Simulation summary

Within DFT-PBEsol, a (110) slab of LaAlGe (about 8 Å thick, with Ga for the outermost Al) is found to have a density of electronic states g(E) within roughly 0.2 eV on either side of the Fermi level of 0.471 states/eV per atom.